DFT-r2SCAN gives Cr$_3$VCN (Imm2, orthorhombic) a near-Fermi-level density of states (DOS, window half-width ≈ 0.2 eV) of 0.757 states/eV per atom.

DFT-r2SCAN predicts that BeMg$_2$CdTe$_4$ (Cm, monoclinic) has a direction-averaged optical dielectric constant of 5.999 and a directionally averaged long-wavelength refractive index of 2.449.

PET-MAD-S 1.6 (machine-learned potential) gives Li4ZnAs2 (R-3m) (remark: without LO-TO splitting) a highest phonon wavenumber at q = 0 (without LO–TO splitting) of 373 cm⁻¹.

DFT-r2SCAN gives SnC (P42/mnm) (+0.5% uniaxial strain along [001]) (remark: without LO-TO splitting) a highest phonon wavenumber at q = 0 (without LO–TO splitting) of 691 cm⁻¹.

HSE06+D3 predicts that tellurium disulfide (TeS$_2$) (C2, monoclinic) (+2.25% shear deformation between [001] and [010]) has a calculated direct band gap of 2.759 eV, a strain energy of 0.701 meV per atom and a shear stress τ of 0.335 GPa.

MS-PBEl gives Ti$_4$C$_2$SbAs (P$\bar{6}$m2, hexagonal) a near-Fermi-level density of states (DOS, window half-width ≈ 0.2 eV) of 0.522 states/eV per atom.

mBEEF gives BaOBr (C2/m, monoclinic) (remark: doubtful) a m$_h$* (harmonic average over directions) of 6.873 mₑ.

DFT (LDA) gives Pd$_4$Sn (Cmmm, orthorhombic) a calculated band gap of 0.00 eV.

DFT-r2SCAN predicts that HgPbS (P3m1, trigonal) has a m$_h$* (harmonic average over directions) of 0.618 mₑ.

r2SCAN+D4 gives KCN (Pnma) an ε$_s$ of 2.7. In the lab, KCN (Fm-3m) shows a static permittivity of 6.15 (298 K, at 2 MHz).

DFT-HSE06 gives InGa$_5$PSb$_5$ (Pmm2, orthorhombic) an electron band mass of 0.04 mₑ.

DFT-HSE06 gives CaLaNb$_2$O$_6$ (R32, rhombohedral) a heat of formation of -2.81 eV/atom.